La3GaBr3 in Pm-3m, r2SCAN structure | HSE06 + Boltzmann transport with a constant mean free path (remark: the same calculation in r2SCAN missed its lab check; without dispersion, so weakly bound layers or chains may lie too far apart) | weak-field ordinary Hall coefficient at 295 K -8.19 ×10⁻¹⁰ m³/C
Ti2InN MAX phase, r2SCAN-relaxed structure | HSE06 + Boltzmann transport with a constant relaxation time (remark: the same calculation in r2SCAN missed its lab check on Hall coefficients for a constant mean free path) | initial slope dρ_H/dB of the ordinary Hall resistivity for B ∥ a at 295 K (negative if electron-like) -8.32 ×10⁻¹⁰ m³/C | initial slope dρ_H/dB of the ordinary Hall resistivity at 295 K for B ∥ c (negative if electron-like) -7.35 ×10⁻¹⁰ m³/C | ordinary RH at 295 K (low-field limit, directional average, negative if electron-like) -8.00 ×10⁻¹⁰ m³/C
β-MoB in #63, DFT-r2SCAN optimised structure, c0 < a0 < b0 | PBEsol + Boltzmann transport with a constant relaxation time (remark: the same calculation in r2SCAN missed its lab check on Hall coefficients for a constant mean free path) | initial slope dρ_H/dB of the ordinary Hall resistivity for B ∥ a at 295 K (negative if electron-like) -0.869 ×10⁻¹⁰ m³/C | ordinary RH (B ∥ b, B → 0, 295 K) -0.907 ×10⁻¹⁰ m³/C | initial slope dρ_H/dB of the ordinary Hall resistivity at 295 K for B ∥ c (negative if electron-like) -1.94 ×10⁻¹⁰ m³/C | ordinary RH at 295 K (low-field limit, directional average, negative if electron-like) -1.24 ×10⁻¹⁰ m³/C
B2 TiOs in Pm-3m | r²SCAN + Boltzmann transport with electron-phonon scattering (remark: this method missed its lab check on Hall coefficients for a constant mean free path) | weak-field ordinary Hall coefficient at 295 K 13.3 ×10⁻¹⁰ m³/C | phonon-limited Hall mobility μH at 295 K 310 cm2/V·s
Mg5In2 in Ibam, r2SCAN structure, axes c < a < b | HSE06 + Boltzmann transport with a constant relaxation time (remark: the same calculation in r2SCAN missed its lab check on Hall coefficients for a constant mean free path) | initial slope dρ_H/dB of the ordinary Hall resistivity for B ∥ a at 295 K (negative if electron-like) -1.63 ×10⁻¹⁰ m³/C | ordinary RH (B ∥ b, B → 0, 295 K) -2.06 ×10⁻¹⁰ m³/C | initial slope dρ_H/dB of the ordinary Hall resistivity at 295 K for B ∥ c (negative if electron-like) -0.382 ×10⁻¹⁰ m³/C | ordinary RH at 295 K (low-field limit, directional average, negative if electron-like) -1.36 ×10⁻¹⁰ m³/C
intermetallic SrAg2 in #74, structure optimized with r2SCAN, axes chosen so that c > b > a | HSE06 + Boltzmann transport with a constant mean free path (remark: the same calculation in r2SCAN missed its lab check) | initial slope dρ_H/dB of the ordinary Hall resistivity for B ∥ a at 295 K (negative if electron-like) -5.34 ×10⁻¹⁰ m³/C | ordinary RH (B ∥ b, B → 0, 295 K) -3.00 ×10⁻¹⁰ m³/C | initial slope dρ_H/dB of the ordinary Hall resistivity at 295 K for B ∥ c (negative if electron-like) -2.25 ×10⁻¹⁰ m³/C | ordinary RH at 295 K (low-field limit, directional average, negative if electron-like) -3.53 ×10⁻¹⁰ m³/C
Rh2P (rhodium phosphide) in #225, r2SCAN-relaxed structure | PBEsol + Boltzmann transport with a constant relaxation time (remark: the same calculation in r2SCAN missed its lab check on Hall coefficients for a constant mean free path) | weak-field ordinary Hall coefficient at 295 K 1.93 ×10⁻¹⁰ m³/C
spinel CuRh2S4 in #227, r2SCAN-relaxed structure | LAK + Boltzmann transport with a constant relaxation time (remark: the same calculation in r2SCAN missed its lab check on Hall coefficients for a constant mean free path; the mean Hall coefficient's sign depends on the scattering that is assumed) | weak-field ordinary Hall coefficient at 295 K -1.44 ×10⁻¹⁰ m³/C
intermetallic SrAl2 in #74, r2SCAN cell and atomic positions, with b > c > a | HSE06 + Boltzmann transport with a constant relaxation time (remark: the same calculation in r2SCAN missed its lab check on Hall coefficients for a constant mean free path; a component's sign depends on the scattering that is assumed; so anisotropic that a polycrystal's value can lie far from the mean) | initial slope dρ_H/dB of the ordinary Hall resistivity for B ∥ a at 295 K (negative if electron-like) 3.89 ×10⁻¹⁰ m³/C | ordinary RH (B ∥ b, B → 0, 295 K) 27.1 ×10⁻¹⁰ m³/C | initial slope dρ_H/dB of the ordinary Hall resistivity at 295 K for B ∥ c (negative if electron-like) 7.29 ×10⁻¹⁰ m³/C | ordinary RH at 295 K (low-field limit, directional average, negative if electron-like) 12.8 ×10⁻¹⁰ m³/C
intermetallic MgGa in #88, r2SCAN-relaxed structure | LAK + Boltzmann transport with a constant mean free path (remark: the same calculation in r2SCAN missed its lab check) | initial slope dρ_H/dB of the ordinary Hall resistivity for B ∥ a at 295 K (negative if electron-like) 1.43 ×10⁻¹⁰ m³/C | initial slope dρ_H/dB of the ordinary Hall resistivity at 295 K for B ∥ c (negative if electron-like) 2.67 ×10⁻¹⁰ m³/C | ordinary RH at 295 K (low-field limit, directional average, negative if electron-like) 1.84 ×10⁻¹⁰ m³/C
Zr5Pd9P7 (zirconium palladium phosphide) in #38, r2SCAN cell and atomic positions, with b > c > a | r²SCAN + Boltzmann transport with a constant relaxation time (remark: this method missed its lab check on Hall coefficients for a constant mean free path; a component's sign depends on the scattering that is assumed) | initial slope dρ_H/dB of the ordinary Hall resistivity for B ∥ a at 295 K (negative if electron-like) -2.40 ×10⁻¹⁰ m³/C | ordinary RH (B ∥ b, B → 0, 295 K) -3.92 ×10⁻¹⁰ m³/C | initial slope dρ_H/dB of the ordinary Hall resistivity at 295 K for B ∥ c (negative if electron-like) 50.1 ×10⁻¹⁰ m³/C | ordinary RH at 295 K (low-field limit, directional average, negative if electron-like) 14.6 ×10⁻¹⁰ m³/C
LuAuGe in P63mc, r2SCAN structure | HSE06 + Boltzmann transport with a constant relaxation time (remark: the same calculation in r2SCAN missed its lab check on Hall coefficients for a constant mean free path; the mean Hall coefficient's sign depends on the scattering that is assumed) | initial slope dρ_H/dB of the ordinary Hall resistivity for B ∥ a at 295 K (negative if electron-like) 158 ×10⁻¹⁰ m³/C | initial slope dρ_H/dB of the ordinary Hall resistivity at 295 K for B ∥ c (negative if electron-like) 182 ×10⁻¹⁰ m³/C | ordinary RH at 295 K (low-field limit, directional average, negative if electron-like) 166 ×10⁻¹⁰ m³/C
Rh3Se8 (rhodium selenide) in #148, r2SCAN-relaxed structure | LAK + Boltzmann transport with a constant relaxation time (remark: the same calculation in r2SCAN missed its lab check on Hall coefficients for a constant mean free path; so anisotropic that a polycrystal's value can lie far from the mean) | initial slope dρ_H/dB of the ordinary Hall resistivity for B ∥ a at 295 K (negative if electron-like) -4.30 ×10⁻¹⁰ m³/C | initial slope dρ_H/dB of the ordinary Hall resistivity at 295 K for B ∥ c (negative if electron-like) -12.4 ×10⁻¹⁰ m³/C | ordinary RH at 295 K (low-field limit, directional average, negative if electron-like) -7.01 ×10⁻¹⁰ m³/C
CaPtAs (calcium platinum arsenide) in #109, r2SCAN-relaxed structure | PBEsol + Boltzmann transport with a constant mean free path (remark: the same calculation in r2SCAN missed its lab check; a component's sign depends on the scattering that is assumed; so anisotropic that a polycrystal's value can lie far from the mean) | initial slope dρ_H/dB of the ordinary Hall resistivity for B ∥ a at 295 K (negative if electron-like) 4.55 ×10⁻¹⁰ m³/C | initial slope dρ_H/dB of the ordinary Hall resistivity at 295 K for B ∥ c (negative if electron-like) 0.976 ×10⁻¹⁰ m³/C | ordinary RH at 295 K (low-field limit, directional average, negative if electron-like) 3.36 ×10⁻¹⁰ m³/C
La3HfBi5 in P63/mcm, r2SCAN structure | PBEsol + Boltzmann transport with a constant relaxation time (remark: the same calculation in r2SCAN missed its lab check on Hall coefficients for a constant mean free path; without dispersion, so weakly bound layers or chains may lie too far apart; so anisotropic that a polycrystal's value can lie far from the mean) | initial slope dρ_H/dB of the ordinary Hall resistivity for B ∥ a at 295 K (negative if electron-like) 11.9 ×10⁻¹⁰ m³/C | initial slope dρ_H/dB of the ordinary Hall resistivity at 295 K for B ∥ c (negative if electron-like) -20.9 ×10⁻¹⁰ m³/C | ordinary RH at 295 K (low-field limit, directional average, negative if electron-like) 0.953 ×10⁻¹⁰ m³/C
intermetallic Lu2Ni2In in #65, DFT-r2SCAN optimised structure, c0 < a0 < b0 | LAK + Boltzmann transport with a constant relaxation time (remark: the same calculation in r2SCAN missed its lab check on Hall coefficients for a constant mean free path; a component's sign depends on the scattering that is assumed; so anisotropic that a polycrystal's value can lie far from the mean) | initial slope dρ_H/dB of the ordinary Hall resistivity for B ∥ a at 295 K (negative if electron-like) -3.59 ×10⁻¹⁰ m³/C | ordinary RH (B ∥ b, B → 0, 295 K) 0.065 ×10⁻¹⁰ m³/C | initial slope dρ_H/dB of the ordinary Hall resistivity at 295 K for B ∥ c (negative if electron-like) -1.16 ×10⁻¹⁰ m³/C | ordinary RH at 295 K (low-field limit, directional average, negative if electron-like) -1.56 ×10⁻¹⁰ m³/C
HfRhGe (hafnium rhodium germanide) in #62, r2SCAN-optimized geometry with lattice parameters b < a < c | r²SCAN with spin–orbit coupling + Boltzmann transport with a constant relaxation time (remark: the same calculation in r2SCAN missed its lab check on Hall coefficients for a constant mean free path) | initial slope dρ_H/dB of the ordinary Hall resistivity for B ∥ a at 295 K (negative if electron-like) -0.269 ×10⁻¹⁰ m³/C | ordinary RH (B ∥ b, B → 0, 295 K) 1.70 ×10⁻¹⁰ m³/C | initial slope dρ_H/dB of the ordinary Hall resistivity at 295 K for B ∥ c (negative if electron-like) 1.80 ×10⁻¹⁰ m³/C | ordinary RH at 295 K (low-field limit, directional average, negative if electron-like) 1.08 ×10⁻¹⁰ m³/C
Zr2Sb (zirconium antimonide) in #139, r2SCAN-relaxed structure | LAK + Boltzmann transport with a constant relaxation time (remark: the same calculation in r2SCAN missed its lab check on Hall coefficients for a constant mean free path; so anisotropic that a polycrystal's value can lie far from the mean) | initial slope dρ_H/dB of the ordinary Hall resistivity for B ∥ a at 295 K (negative if electron-like) 8.81 ×10⁻¹⁰ m³/C | initial slope dρ_H/dB of the ordinary Hall resistivity at 295 K for B ∥ c (negative if electron-like) 0.421 ×10⁻¹⁰ m³/C | ordinary RH at 295 K (low-field limit, directional average, negative if electron-like) 6.02 ×10⁻¹⁰ m³/C
full-Heusler ScNi2In, r2SCAN-relaxed structure | LAK + Boltzmann transport with a constant relaxation time (remark: the same calculation in r2SCAN missed its lab check on Hall coefficients for a constant mean free path) | weak-field ordinary Hall coefficient at 295 K 0.811 ×10⁻¹⁰ m³/C
intermetallic Lu2Pt in #62, r2SCAN-optimized geometry with lattice parameters b < a < c | LAK + Boltzmann transport with a constant relaxation time (remark: the same calculation in r2SCAN missed its lab check on Hall coefficients for a constant mean free path; a component's sign depends on the scattering that is assumed; so anisotropic that a polycrystal's value can lie far from the mean) | initial slope dρ_H/dB of the ordinary Hall resistivity for B ∥ a at 295 K (negative if electron-like) -2.87 ×10⁻¹⁰ m³/C | ordinary RH (B ∥ b, B → 0, 295 K) 4.69 ×10⁻¹⁰ m³/C | initial slope dρ_H/dB of the ordinary Hall resistivity at 295 K for B ∥ c (negative if electron-like) 0.103 ×10⁻¹⁰ m³/C | ordinary RH at 295 K (low-field limit, directional average, negative if electron-like) 0.641 ×10⁻¹⁰ m³/C
intermetallic PtSn4 in #68, DFT-r2SCAN optimised structure, c0 < a0 < b0 | LAK + Boltzmann transport with a constant mean free path (remark: the same calculation in r2SCAN missed its lab check; a component's sign depends on the scattering that is assumed) | initial slope dρ_H/dB of the ordinary Hall resistivity for B ∥ a at 295 K (negative if electron-like) -3.03 ×10⁻¹⁰ m³/C | ordinary RH (B ∥ b, B → 0, 295 K) 12.3 ×10⁻¹⁰ m³/C | initial slope dρ_H/dB of the ordinary Hall resistivity at 295 K for B ∥ c (negative if electron-like) 6.73 ×10⁻¹⁰ m³/C | ordinary RH at 295 K (low-field limit, directional average, negative if electron-like) 5.33 ×10⁻¹⁰ m³/C
Cs7O (cesium oxide) in #187, r2SCAN-relaxed structure | r²SCAN + Boltzmann transport with a constant mean free path (remark: this method missed its lab check) | initial slope dρ_H/dB of the ordinary Hall resistivity for B ∥ a at 295 K (negative if electron-like) -17.2 ×10⁻¹⁰ m³/C | initial slope dρ_H/dB of the ordinary Hall resistivity at 295 K for B ∥ c (negative if electron-like) -8.80 ×10⁻¹⁰ m³/C | ordinary RH at 295 K (low-field limit, directional average, negative if electron-like) -14.4 ×10⁻¹⁰ m³/C
LaCo2B2 in I4/mmm, r2SCAN structure | r²SCAN + Boltzmann transport with a constant mean free path (remark: this method missed its lab check) | initial slope dρ_H/dB of the ordinary Hall resistivity for B ∥ a at 295 K (negative if electron-like) 0.587 ×10⁻¹⁰ m³/C | initial slope dρ_H/dB of the ordinary Hall resistivity at 295 K for B ∥ c (negative if electron-like) 5.42 ×10⁻¹⁰ m³/C | ordinary RH at 295 K (low-field limit, directional average, negative if electron-like) 2.20 ×10⁻¹⁰ m³/C
L10 PdZn in #123, r2SCAN-relaxed structure | r²SCAN + Boltzmann transport with a constant relaxation time (remark: this method missed its lab check on Hall coefficients for a constant mean free path; the mean Hall coefficient's sign depends on the scattering that is assumed; so anisotropic that a polycrystal's value can lie far from the mean) | initial slope dρ_H/dB of the ordinary Hall resistivity for B ∥ a at 295 K (negative if electron-like) -0.179 ×10⁻¹⁰ m³/C | initial slope dρ_H/dB of the ordinary Hall resistivity at 295 K for B ∥ c (negative if electron-like) 1.19 ×10⁻¹⁰ m³/C | ordinary RH at 295 K (low-field limit, directional average, negative if electron-like) 0.278 ×10⁻¹⁰ m³/C
KHg in P-1, r2SCAN structure, axes a < b < c | LAK + Boltzmann transport with a constant mean free path (remark: the same calculation in r2SCAN missed its lab check; a component's sign depends on the scattering that is assumed; so anisotropic that a polycrystal's value can lie far from the mean) | ordinary RH at 295 K (low-field limit, directional average, negative if electron-like) -2.67 ×10⁻¹⁰ m³/C
intermetallic Pd2Al in #62, r2SCAN-optimized geometry with lattice parameters b < a < c | r²SCAN with spin–orbit coupling + Boltzmann transport with a constant relaxation time (remark: the same calculation in r2SCAN missed its lab check on Hall coefficients for a constant mean free path; the mean Hall coefficient's sign depends on the scattering that is assumed) | initial slope dρ_H/dB of the ordinary Hall resistivity for B ∥ a at 295 K (negative if electron-like) 1.88 ×10⁻¹⁰ m³/C | ordinary RH (B ∥ b, B → 0, 295 K) -0.155 ×10⁻¹⁰ m³/C | initial slope dρ_H/dB of the ordinary Hall resistivity at 295 K for B ∥ c (negative if electron-like) 2.18 ×10⁻¹⁰ m³/C | ordinary RH at 295 K (low-field limit, directional average, negative if electron-like) 1.30 ×10⁻¹⁰ m³/C
rock-salt LaSb in #225, r2SCAN-relaxed structure | PBEsol + Boltzmann transport with a constant mean free path (remark: the same calculation in r2SCAN missed its lab check; without dispersion, so weakly bound layers or chains may lie too far apart) | weak-field ordinary Hall coefficient at 295 K -26.6 ×10⁻¹⁰ m³/C
YPtP (yttrium platinum phosphide) in #187, r2SCAN-relaxed structure | PBEsol + Boltzmann transport with a constant relaxation time (remark: the same calculation in r2SCAN missed its lab check on Hall coefficients for a constant mean free path; a component's sign depends on the scattering that is assumed) | initial slope dρ_H/dB of the ordinary Hall resistivity for B ∥ a at 295 K (negative if electron-like) 0.467 ×10⁻¹⁰ m³/C | initial slope dρ_H/dB of the ordinary Hall resistivity at 295 K for B ∥ c (negative if electron-like) 13.6 ×10⁻¹⁰ m³/C | ordinary RH at 295 K (low-field limit, directional average, negative if electron-like) 4.86 ×10⁻¹⁰ m³/C
C14 SrMg2 in P63/mmc, r2SCAN structure | r²SCAN with spin–orbit coupling + Boltzmann transport with a constant mean free path (remark: the same calculation in r2SCAN missed its lab check) | initial slope dρ_H/dB of the ordinary Hall resistivity for B ∥ a at 295 K (negative if electron-like) 10.4 ×10⁻¹⁰ m³/C | initial slope dρ_H/dB of the ordinary Hall resistivity at 295 K for B ∥ c (negative if electron-like) 2.45 ×10⁻¹⁰ m³/C | ordinary RH at 295 K (low-field limit, directional average, negative if electron-like) 7.74 ×10⁻¹⁰ m³/C
intermetallic LaRh in #63, r2SCAN cell and atomic positions, with b > c > a | LAK + Boltzmann transport with a constant mean free path (remark: the same calculation in r2SCAN missed its lab check) | initial slope dρ_H/dB of the ordinary Hall resistivity for B ∥ a at 295 K (negative if electron-like) -6.28 ×10⁻¹⁰ m³/C | ordinary RH (B ∥ b, B → 0, 295 K) 15.2 ×10⁻¹⁰ m³/C | initial slope dρ_H/dB of the ordinary Hall resistivity at 295 K for B ∥ c (negative if electron-like) -23.9 ×10⁻¹⁰ m³/C | ordinary RH at 295 K (low-field limit, directional average, negative if electron-like) -4.98 ×10⁻¹⁰ m³/C
LiIrSn4 in I4/mcm, r2SCAN structure | PBEsol + Boltzmann transport with a constant mean free path (remark: the same calculation in r2SCAN missed its lab check; the mean Hall coefficient's sign depends on the scattering that is assumed; so anisotropic that a polycrystal's value can lie far from the mean) | initial slope dρ_H/dB of the ordinary Hall resistivity for B ∥ a at 295 K (negative if electron-like) -5.06 ×10⁻¹⁰ m³/C | initial slope dρ_H/dB of the ordinary Hall resistivity at 295 K for B ∥ c (negative if electron-like) -12.8 ×10⁻¹⁰ m³/C | ordinary RH at 295 K (low-field limit, directional average, negative if electron-like) -7.65 ×10⁻¹⁰ m³/C
LiPt3B (lithium platinum boride) in #189, r2SCAN-relaxed structure | HSE06 + Boltzmann transport with a constant relaxation time (remark: the same calculation in r2SCAN missed its lab check on Hall coefficients for a constant mean free path; so anisotropic that a polycrystal's value can lie far from the mean) | initial slope dρ_H/dB of the ordinary Hall resistivity for B ∥ a at 295 K (negative if electron-like) 1.14 ×10⁻¹⁰ m³/C | initial slope dρ_H/dB of the ordinary Hall resistivity at 295 K for B ∥ c (negative if electron-like) -5.24 ×10⁻¹⁰ m³/C | ordinary RH at 295 K (low-field limit, directional average, negative if electron-like) -0.989 ×10⁻¹⁰ m³/C